{"compound": "(101)-oriented alpha-cristobalite SiO₂ with 4.9 Q3 Si-OH surface sites per nm²", "system": "band of the O-H stretch of OH bonded to Hf (the 3rd highest in wavenumber of 3 such; one mode per cell) at the reacting site before the step Hf-O-H* + Ti(OMe)4 → Hf-O-Ti(OMe)3* + MeOH (earlier: HfCl4 binds at O-H and loses Cl as HCl, then H2O replaces the grafted group's Cl with OH, releasing HCl (three times)), in-plane cell area of 1.6 nm²", "method": "rev-vdW-DF2", "average length of the bonds undergoing the stretching vibration [Å]": 0.973}
{"compound": "clean monoclinic HfO₂(001) surface", "system": "Cl atom (bonded to 2 Hf of the surface) of reacted SiCl4 (split into Cl3Si (on Hf and O) and Cl (on Hf)), coverage 0.95 × 10¹⁴ cm⁻²", "method": "r2SCAN ΔSCF on r2SCAN+rVV10 geometries", "remark": "its lab check passed, but had no case like this; the surface is metastable, as it has a lower form; includes a rearrangement of the slab; other products may be lower", "binding energy E_b of the chlorine 2p3/2 level with respect to the vacuum level of the surface without adsorbates (calibrated to one measured line) [eV]": 204.72}